Calculations on Ta (110) on RbLaS2 (0001) with r2SCAN+rVV10 (remark: this method failed a lab check: work of separation) yield a work of separation of 0.274 J/m². Calculations on ScGe2 (010) on BeO (10-10) with r2SCAN+rVV10 yield a shortest distance across of 2.35 Å and an interface dipole of -0.139 eV. With r²SCAN, we obtain for the interface between Cr3Ge and SiGe (110) an interface energy of 1.54 J/m². Calculations on ZrFe6Ga6 (Immm) with r²SCAN yield a largest atomic moment of 2.56 μB, a magnetisation of 0.90 T, a size of the spin polarisation at Fermi level of 42 % and a lead of parallel spins over the best other order of 25 meV per magnetic atom. With r2SCAN+rVV10, we obtain for Fd-3m LaMg2(110) on R-3m RbNdSe2(10-14) a shortest distance across of 2.67 Å and an interface dipole of 0.510 eV. With r2SCAN+rVV10 with HSE06 band edges, we obtain for tetragonal ZrO2 (100) covered by CaTiO3 (010) a valence offset (film less substrate) of 0.475 eV and a conduction offset (film less substrate) of -1.29 eV. With r²SCAN, we obtain for Ti2SbP (#194) a shear modulus of 77 GPa and a Young's modulus of 190 GPa. With r2SCAN+rVV10 with HSE06 band edges, we obtain for R-3m SrSn2As2(0001) on F-43m AlSb(111)B (remark: this method failed a lab check: a barrier's change between two metals on one substrate) an electron barrier of 0.925 eV and a hole barrier of 0.629 eV. With r²SCAN, we obtain for NiTaO4 (#109) a calculated least direct gap of 0.87 eV and a calculated band gap with spin-orbit coupling of 0.82 eV. With r2SCAN+rVV10, without spin-orbit coupling, averaged at 300 K, over all directions, we obtain for In2AlN3 (#36) a mean hole mass of 1.80 mₑ. With r2SCAN+rVV10 with HSE06 band edges, we obtain for F-43m GaSb(110) on C2/m CuNbO3(110) a valence offset (film less substrate) of 1.69 eV and a conduction offset (film less substrate) of 0.0672 eV. Calculations on ZnGeN2 (100) on monoclinic BiVO4 (110), fit 4 with r2SCAN+rVV10 yield a work of separation of 1.33 J/m², a shortest distance across of 1.82 Å and an interface dipole of 0.772 eV. With r2SCAN+rVV10 with HSE06 band edges, we obtain for Pnnm FeAs2(010) on Pbcn MgTe2O5(110) a valence offset (film less substrate) of -0.0577 eV and a conduction offset (film less substrate) of -2.01 eV. Calculations on the Zn0.375Cd0.625Se/Zn0.3125Cd0.6875S0.75Te0.25 heterojunction, (001) orientation, at the in-plane lattice constant of InP with HSE06 + SOC yield an electron barrier from the first layer into the second of 0.0906 eV, a hole barrier from the first layer into the second of -0.0918 eV, a calculated first layer's gap of 1.62 eV and a calculated second layer's gap of 1.62 eV. Calculations on Cmcm Pd3S(001) on P63/mcm Ti5Si3(10-11) with r2SCAN+rVV10 yield a work of separation of 4.21 J/m², a shortest distance across of 2.31 Å and a contact potential of 1.55 eV. Calculations on Ca5P3O12F (11-20) covered by trigonal La2O3 (0001) with r2SCAN+rVV10 with HSE06 band edges yield a valence offset (film less substrate) of 1.71 eV and a conduction offset (film less substrate) of -0.565 eV. With r2SCAN+rVV10, we obtain for TiAl (101) on Ge4As2Te7 (0001) (remark: this method failed a lab check: work of separation) a work of separation of 1.25 J/m². Calculations on CuInSe2 (101) covered by WSe2 (0001) with r2SCAN+rVV10 with HSE06 band edges yield a valence offset (film less substrate) of 0.503 eV and a conduction offset (film less substrate) of 1.18 eV. Calculations on BiOCl (001) on SrNb6O16 (010) with r2SCAN+rVV10 yield a work of separation of 0.326 J/m², a shortest distance across of 2.72 Å and an interface dipole of -0.931 eV. With r2SCAN+rVV10, we obtain for the Ir (111)/Na2O (110) interface (remark: this method failed a lab check: a work of adhesion's change between two substrates) a work of separation of 1.22 J/m², a work of adhesion (at most twice the metal's surface energy) of 1.22 J/m² and a contact angle of 126 degrees. Calculations on RbTbSe2 (0001) on cubic HfO2 (111) with r2SCAN+rVV10 yield a work of separation of 0.205 J/m², a shortest distance across of 2.96 Å and an interface dipole of -1.25 eV. With r2SCAN+rVV10, we obtain for CaO (100) on BeSe (100) a work of separation of 1.41 J/m², a shortest distance across of 1.55 Å and an interface dipole of -3.19 eV. With r2SCAN+rVV10, we obtain for Fdd2 TiP2S6(110) on I41/a ZrGeO4(001) a work of separation of 0.341 J/m², a shortest distance across of 1.75 Å and an interface dipole of 0.647 eV. Calculations on SrCN2 (01-12) on cubic LaAlO3 (110), fit 2 with r2SCAN+rVV10 yield a work of separation of 0.956 J/m², a shortest distance across of 2.07 Å and an interface dipole of -1.15 eV. With r2SCAN+rVV10, we obtain for Sm2O2S (01-11) on hexagonal GaN (11-20) a work of separation of 1.41 J/m², a shortest distance across of 1.93 Å and an interface dipole of -1.16 eV. Calculations on TaAu (#123) with r²SCAN yield a volume of 17.3 Å³/atom. Calculations on PbSe (100) on hexagonal MoTe2 (0001) with r2SCAN+rVV10 yield a work of separation of 0.409 J/m², a shortest distance across of 3.75 Å and an interface dipole of -0.0796 eV. Calculations on the Cu host with Ca solute at T = 600 K with r²SCAN yield a free energy of segregation to grain boundaries of -1.34 eV, a segregation energy at the deepest site of -1.51 eV and a volume added per dissolved atom of 14.2 Å³. With r2SCAN+rVV10 with HSE06 band edges, we obtain for SrHCl (001) covered by AgAlS2 (101) a valence offset (film less substrate) of 0.902 eV and a conduction offset (film less substrate) of -0.948 eV. Calculations on Im-3m Na(110) on Fm-3m Th(110), fit 4 with r2SCAN+rVV10 yield a work of separation of 0.899 J/m², a shortest distance across of 3.68 Å and a contact potential of -0.248 eV. Calculations on BiClTe on GeS with r2SCAN+rVV10 with HSE06 band edges (remark: this method failed a lab check: barrier for holes) yield a hole barrier from the lower sheet into the upper of 0.488 eV. With r2SCAN+rVV10, we obtain for Mo2B (101) on Cu (111), fit 4 a work of separation of 3.72 J/m², a shortest distance across of 2.15 Å and a contact potential of -0.828 eV.